Calculated properties

Task: estimate the PBEsol on HSE06 geometries result for a Ga-for-In substitution adjacent to a N-for-O substitution in bixbyite diindium trioxide (space group No. 206) (charge +3, spin 1, on the In site with 6 O at a mean 2.19 Å, about C1 symmetry, nucleus: In with 5 O at 2.09 to 2.17 Å, 2.87 Å from the atom with the most spin) (remark: the ground state is unsure; the isotropic part lacks core polarization).
Answer: Fermi contact hyperfine parameter a of ¹¹⁵In -0.54 MHz and anisotropic ¹¹⁵In hyperfine interaction constant b (A∥ = a + 2b) 2.96 MHz